monoclinic La2Ir2Ga3 [C2/m] by PET-OMAD-S (machine-learned potential) → Hill shear modulus 31.94 GPa, aggregate Young's modulus Y (VRH) 86.85 GPa, frequency of the highest optical mode at Γ in the computed cell 235.4 cm⁻¹, νH 0.359, polycrystalline P-wave velocity 3.762 km s⁻¹, transverse sound velocity vt of the polycrystalline aggregate 1.762 km s⁻¹
Cd3Al2GaBi3Te3 [Cm] by DFT (r2SCAN) → Hill shear modulus 19.47 GPa, aggregate Young's modulus Y (VRH) 50.50 GPa, mixing energy relative to CdAlBiTe and CdGaBiTe in the R3m structure 1.524 meV per atom, νH 0.297, polycrystalline P-wave velocity 3.336 km s⁻¹, transverse sound velocity vt of the polycrystalline aggregate 1.793 km s⁻¹